La4SnBiON (Pmn2_1, No. 31)
functional: r²SCAN
mass per unit volume: 6.42 g/cc
energy relative to the most stable decomposition products: 77 meV atom⁻¹

LiPtSb2 (10-11) surface (P-3m1, No. 164)
functional: r²SCAN
surface energy γ: 0.71 J m⁻²

Hf8Tl3Pb3B4Bi2 (Pmm2), no spin
functional: r2SCAN+rVV10
volume: 21.4 Å3/atom

Mg4Se3Cl2 (Fdd2, No. 43)
functional: HSE
theoretical E_g^dir: 3.85 eV
theoretical band-gap energy (incl. SOC): 3.06 eV

InPaO3 (R3m, No. 160), ISPIN = 1
functional: r²SCAN
theoretical E_g^dir: 2.16 eV

U2AlC (P6_3/mmc, No. 194)
functional: r²SCAN
bulk elastic modulus: 92 GPa

Ho2GeO5 (P21/c)
functional: r²SCAN
formation energy: -3.22 eV atom⁻¹

CdIn2SnP4 (I-4)
functional: evGW0 from r2SCAN
E_g^dir (evGW₀): 1.24 eV